Simulation summary

Within DFT (LDA), Cd$_{5}$Hg$_{2}$S$_{7}$ (cadmium mercury sulfide) (R3m) is found to have a calculated smallest direct gap of 0.232 eV.